| Formula | Symmetry | Case | Functional | Calculated energy band gap [eV] | experiment |
|---|---|---|---|---|---|
| Hg2SO4 | P2/c | - | r2SCAN meta-GGA | 2.45 | - |
| CuNb3O8 | P21/c | on the r2SCAN structure | r2SCAN with its own U and V | 1.23 | band gap 1.3 eV (300 K) |
| perovskite potassium trifluorozincate | - | - | r2SCANh | 5.86 | - |
| Re4Si7 | Cm | - | HSEsol | 0.35 | ReSi1.75 (alloy, triclinic, P1): band gap 0.15 eV (298 K, indirect, optical measurements) |